| crystal | case | method | remark | result |
|---|---|---|---|---|
| CH3CH2OH* → CH3CHOH* + H* on Ru(0001) already carrying 2.0 × 10¹⁴ CH2CHCHCH2/cm² | 1.02 nm² of surface per periodic cell | RPBE//rev-vdW-DF2 | not checked against measurements | ΔE_rxn (species adsorbed separately) 0.19 eV |
| the reaction CH3OH* → CH3* + OH* on Rh(211) precovered with 2.8 CH2CHCH2 per nm² | 1.07 nm² cell | optB88-vdW//rev-vdW-DF2 | not checked against measurements | ΔE_rxn (species adsorbed separately) -0.33 eV |
| surface decomposition of CH3CCH* to CH3CC* + H* on the Al termination of NiAl(100) | - | rev-vdW-DF2 | not checked against measurements | ΔE_rxn (species adsorbed separately) 0.40 eV |
| SiO2(101) surface in the α-cristobalite phase with a silanol number of 4.9 OH/nm² (single silanols) | etch step (*NH)Si(CH3)3 + HCl(g) → *NH2 + SiCl(CH3)3(g) (HCl breaking the last Si-N back bond), computational cell spanning 1.63 nm² in the surface plane | r²SCAN+rVV10 | not checked against measurements | ΔE_rxn with reactants and products at infinite separation -0.33 eV; final-state energy relative to the separated reactants (products still adsorbed) -0.79 eV; E_des of the gaseous product 0.46 eV |
| surface reaction PCH3* → CH3* + P* over η2-CuAl(001) (Al/Cu termination, b < c < a setting) | - | RPBE//rev-vdW-DF2 | not checked against measurements | ΔE_rxn (species adsorbed separately) -0.57 eV |
| surface decomposition of CH3CHCH3* to CH3CCH3* + H* on the Al termination of Ni2Al3(10-11) | - | RPBE//rev-vdW-DF2 | not checked against measurements | ΔE_rxn (species adsorbed separately) 0.12 eV |
| the reaction Al(CH3CH(CH2)CH3)2(Cp)* → Al(CH3CH(CH2)CH3)2* + (Cp)* on Al/Cu-terminated θ-CuAl2(101) | - | RPBE//rev-vdW-DF2 | this method puts whole depositions too far uphill | ΔE_rxn (species adsorbed separately) -0.25 eV |
| reaction Hf(MeCp)(NH2)* + H* → Hf(NH2)* + MeCpH* on Hf/N-terminated HfN(100) | MeCpH: 1-methylcyclopentadiene | rev-vdW-DF2 | this method puts whole depositions too far uphill | ΔE_rxn (species adsorbed separately) 1.99 eV |
| reaction Al(CH3)* → Al* + CH3* on Al-terminated D023-ZrAl3(110) | - | rev-vdW-DF2 | this method puts whole depositions too far uphill | ΔE_rxn (species adsorbed separately) 0.13 eV |
| carbon-depositing step CCHCHCCCHCHC* → CHCHCCCHCHC* + C* on the (100) face of iridium | - | optB88-vdW//rev-vdW-DF2 | not checked against measurements | ΔE_rxn (species adsorbed separately) -0.36 eV |
| H-terminated Ge(110) except at the reaction site | reaction Cl* + H* → HCl(g) (recombinative desorption) at two top atoms that face each other across a trough (Ge-Cl and Sn-H), cell cross-section 1.36 nm² parallel to the surface | HSE06-D3(BJ)//r²SCAN+rVV10 | not checked against measurements | ΔE_rxn (separated products) 2.15 eV |
| dissociation of adsorbed CH3CH2I into adsorbed CH2CH2I and H on I-precovered Mo(110) (5.3 I atoms per nm²) | 1.12 nm² of surface per periodic cell | RPBE//rev-vdW-DF2 | not checked against measurements; the layer rearranges into a higher form than its reference, and a lower one may exist | ΔE_rxn (species adsorbed separately) 0.64 eV |
| cyclo[C(CC)CHCHCHCH]_ads → cyclo[C(CC)CCHCHCH]_ads + H_ads at the Al/Ru-terminated RuAl(110) surface | - | optB88-vdW//rev-vdW-DF2 | not checked against measurements | ΔE_rxn (species adsorbed separately) 0.06 eV |
| slab of AlN(10-10) with one OH adsorbed at each top-layer Al site and one H at each top-layer N site | etch step *Al + *NH2 + HCl(g) → *Al-Cl + NH3(g) (HCl turning NH2 into NH3; once the site has reacted with 1 HCl), computational cell spanning 0.93 nm² in the surface plane | HSE06-D3(BJ)//r²SCAN+rVV10 | not checked against measurements; includes the relief of any strain from the step before; other bonds change too; the surface is metastable, as it has a lower form | ΔE_rxn with reactants and products at infinite separation 0.01 eV; final-state energy relative to the separated reactants (products still adsorbed) -0.19 eV |
| (111) surface of germanium with every outermost atom terminated by a single hydrogen atom | etch step (*Ge)GeF3 + H2O(g) → *GeH + GeF3(OH)(g) (H2O breaking the last Ge-Ge back bond; once the site has reacted with 2 HF), computational cell spanning 1.25 nm² in the surface plane | HSE06-D3(BJ)//r²SCAN+rVV10 with a ωB97M-V cluster correction | not checked against measurements; may include the relief of strain in an etched pit | ΔE_rxn with reactants and products at infinite separation 0.26 eV; final-state energy relative to the separated reactants (products still adsorbed) -0.14 eV; E_des of the gaseous product 0.40 eV |